First-principles data

Within DD-r2SCANH with spin-orbit coupling, H4NiSr2 [P2_13] is found to have a calculated energy gap of 2.3 eV.
Within r2SCAN+U+rVV10, OV [Amm2] is found to have a density ρ of 5.61 g/cc and an energy above the convex hull of competing phases of 25 meV/atom. In the lab, OV (rock-salt, Fm-3m) shows a density of 5.758 g/cm³ (287 K).
RbSbSc2Se5 [P2_1/m] was studied in r2SCAN+rVV10, where its calculated energy gap equals 0.9 eV.
B2CaH8 [P3_121] (compare: structure) was studied in RPBE against the same structure, where its E − E_ref (RPBE, ref: lower-energy structure in the trial report) equals -6 meV/atom.
Within r2SCAN meta-GGA, ScTiC2 [R-3m] is found to have an incompressibility of 206 GPa.
AsCl2F [P2_1/m] was studied in r2SCAN+D4, where its calculated minimum direct band gap equals 4.46 eV.
Within r2SCAN+rVV10, BaPtS6Sc2 [P-1] is found to have a density ρ of 4.02 g/cc, an energy above the convex hull of competing phases of 77 meV/atom and a cohesive energy per atom of 5.22 eV/atom.
Within r2SCAN+rVV10, Pb3(CO3)2F2 [C2] is found to have a static dielectric constant κ of 25.
Within r2SCAN meta-GGA, GdPt6Ta [Fm-3m] is found to have an atomic volume of 16 Å3/atom.
Within r2SCAN+U, Cs2Mn2O5 [I2_13] is found to have a maximum local magnetic moment of 2.46 Bohr magnetons, a saturation magnetization of 0.38 T, a Fermi-level spin polarization magnitude of 100 % and an energy of the lowest non-ferromagnetic order relative to the ferromagnetic state of 66 meV per magnetic atom.
Li3Ge [Fm-3m] was studied in DFT (PBE), where its ΔEf equals -0.3 eV/atom.
Within r2SCAN+U+rVV10, Cl6CoCsW [Pmma] is found to have a density ρ of 3.69 g/cc and an energy above the convex hull of competing phases of 69 meV/atom.
Within HSE06 hybrid DFT, CdRaSnTe4 [I-4] is found to have a calculated energy gap of 1.2 eV.
Within r2SCAN+U, MnO3Sr [R-3m] is found to have a maximum local magnetic moment of 2.51 Bohr magnetons, a saturation magnetization of 0.00 T and an energy of the lowest non-ferromagnetic order relative to the ferromagnetic state of -80 meV per magnetic atom. In experiments on MnO3Sr (cubic, Pm-3m), the ordered moment is 2.6 μB (for Mn, 77 K).
β-As2Te3 was studied in r2SCAN+D4, where its calculated monolayer Eg,dir − Eg equals 0.08 eV, its isolated-layer ionization energy IE (work function if metallic) equals 4.98 eV, its vacuum-level shift from one side of a freestanding layer to the other equals 0.00 eV, its calculated bulk-to-monolayer band-gap widening equals 0.39 eV and its total magnetic moment per area of an isolated single layer equals 0 μB per nm².
BaMn2O5Sm [P4/mmm] was studied in r2SCAN meta-GGA (remark: 4f moments left out), where its net spin moment equals 0.0 Bohr magnetons per atom.